Computed values

Ga₂BN₃ (Imm2, orthorhombic), neutral gallium-on-nitrogen antisite defect (next to 1 B), 30-atom cell, from the pure elements by LDA (remark: doubtful: it includes the strain energy of another functional's geometry) -> energy of formation 6.87 eV
CoIr (P-6m2, hexagonal) by r2SCAN+rVV10 -> average volume per atom 12.8 A^3/atom
ordered Cs₀.₂Rb₀.₈Br (I4/mmm, tetragonal), (1 0 0) slab, 9.8 Å film by HISS+SOC -> conduction band minimum below the vacuum level 1.33 eV
RuCrTa₆ (I4/mmm, tetragonal), (1 0 0) slab, 8.9 Å film by vdW-DF-cx -> vacuum work function 4.24 eV
PdNb, (100) film, about 9 Å thick (on the ordered crystal's own axes) by HSEsol -> vacuum work function 4.46 eV
Sn₆Ni₂Co₂Y (Fmm2, orthorhombic) by MACE-MPA-0 (machine-learned potential) -> GH 40.22 GPa, Young's modulus (Voigt–Reuss–Hill average) 105.3 GPa, maximum zone-centre vibrational frequency of the computational cell 231.8 1/cm, energy of mixing ΔE_mix (reference states: YCo₄Sn₆ and YNi₄Sn₆, both in space group I-42m) -6.923 meV/atom, νH 0.309, polycrystalline longitudinal sound velocity 4.236 km/s
CsHS₂O₇ (P-1, triclinic), (0 0 1) slab, 8.6 Å film by LDA -> calculated direct band gap 5.064 eV
AuCu3-type Al₃Pu, neutral aluminum self-interstitial, 32-atom cell, Pu-rich by r²SCAN (remark: doubtful: it includes the strain energy of another functional's geometry) -> energy of formation 0.31 eV
ZnTe (zinc telluride) (P6₄22, hexagonal), (11-20) slab, 11.4 Å film by r2SCAN+rVV10 -> conduction band minimum below the vacuum level 4.30 eV; vs experiment: ZnTe (F-43m): electron affinity 3.5 eV (300 K)
SnPd₂Ti, (110) film, about 9 Å thick by r²SCAN -> vacuum work function 4.42 eV
Zn4S3Te (Cm), As substituting for S (site 5 of 6), 1 in 12 by PBEsol -> substitutional energy 1.90 eV
MoTi₄HfN₆ (C2/m, monoclinic), (1 1 0) slab, 8.6 Å film by SOGGA -> vacuum work function 3.08 eV
FeCo5Al6 (Cmmm) by EAM (force field) (remark: without LO-TO splitting) -> highest-frequency Γ mode without LO–TO splitting 336 1/cm
Tl₃Sr (Pm-3m, cubic), (1 1 1) slab, 11.3 Å film by r²SCAN (remark: doubtful: the cells may differ in a second way, such as a distortion that only some of them made, so their differences needn't come from the stated change) -> near-Fermi-level density of states (DOS, window half-width ≈ 0.2 eV) 0.771 states/eV per atom
Sc2PtPd (Fm-3m) by r²SCAN -> a 6.573 Å, density ρ 9.155 g/cm3, nearest-neighbor distance averaged over all atoms 2.846 Å, minimum atomic pair distance r_min 2.846 Å
LuNaSe₂ (R-3m, rhombohedral), (11-20) slab, 8.0 Å film by LDA -> conduction band minimum below the vacuum level 3.22 eV
WTiO4 (I-4m2) by r²SCAN -> formation energy per atom -2.57 eV/atom
Al₁₀NiMo (R-3, rhombohedral), palladium on the nickel site, 1 in 4 by vdW-DF (remark: doubtful: it includes the strain energy of another functional's geometry) -> substitutional energy -0.47 eV
Co₅Te₆ (R-3, rhombohedral), (10-11) slab, 10.8 Å film by HSE06 -> calculated Eg 0.00 eV
AlAgBaH₆ (F-43m, cubic), zinc on the aluminum site, 1 in 4 by PBEsol -> a 7.645 Å, doped-site bond distance d_avg, averaged over the 6 nearest neighbours 1.885 Å, atomic volume change ΔΩ/Ω0 -0.813 %
K₃OBr (P4/mbm, tetragonal), neutral vacant potassium site (10-fold site), 30-atom cell by r²SCAN -> total spin moment per cell 1 μB, largest local magnetic moment (spin contribution) 0.311 μB
LiCs₂PO₄ (Cmc2₁, orthorhombic), neutral hydrogen interstitial, 32-atom cell, from the pure elements by SevenNet-l3i5+D3(BJ) (machine-learned potential) (remark: doubtful: the cell's symmetry or starting geometry may have kept it from a lower structure) -> energy of formation 0.96 eV
ordered SnS₁.₅Te₀.₅ (P3m1, trigonal), germanium on the tin site (next to 3 S and 3 Te), 1 in 8 by rev-vdW-DF2 -> substitutional energy 0.47 eV
CdZn3Se3Te (P3m1) by HSE06 -> conduction-band effective mass 0.12 m₀